DFT results

Zn4B6O12S [I-43m, cubic]
functional: r²SCAN
modulus of rigidity (G): 90.8 GPa
modulus of elasticity: 235 GPa
Poisson's ratio: 0.30
D_calc: 4.13 g/cm3
modulus of hydrostatic compression: 192 GPa
universal anisotropy: 0.06

CaMg30HfO32 [P4/mmm, tetragonal]
functional: r²SCAN
atomic volume: 9.7 Å³/atom

C4H4Li2O6 [P21/c, monoclinic]
functional: r2SCAN+rVV10
main component V_zz of the EFG tensor at Li: 0.061 ×10²¹ V/m²
η_Q(Li): 0.67
magnitude of e²qQ/h at the Li site: 0.059 MHz
highest nuclear quadrupole resonance frequency of lithium: 0.032 MHz

HfFeSb [F-43m, cubic]
functional: r²SCAN
magnetic moment at the Hf site: -0.27 μ_B
magnetic moment at the Fe site: 1.52 μ_B